First-principles data

compound  case  theory  remark  result
m-HfO$_{2}$  Hf-site vacancy next to a S-on-O substitution, in its lowest form at each charge  r²SCAN  not checked against measurements  trace of the relaxation volume tensor for q = -4, E$_{F}$ at the VBM 10.5 Å³; relaxation volume in charge state -4 with the Fermi level at the conduction band minimum 7.0 Å³; linear strain dependence of the formation energy under in-plane biaxial tension on (001), defect charge -4, Fermi level pinned at the valence band edge -308 meV/%; strain coefficient of the formation energy for uniaxial stress along [100], tension positive, charge state q = -4, E$_{F}$ = VBM -178 meV/%
GaN  Mg-on-Ga substitution next to a Fe-on-Ga substitution, in its lowest form at each charge  r²SCAN  not checked against measurements  relaxation volume in charge state 0 2.5 Å³; slope of the defect formation energy versus biaxial strain in the (001) plane (tensile positive) for charge state 0 -66 meV/%; rate of change of the formation energy with uniaxial-stress tensile strain along [100], q = 0, lowest value over orientations -47 meV/%; highest slope of formation energy vs. tensile strain among defect orientations, uniaxial stress along [100], charge 0 -10 meV/%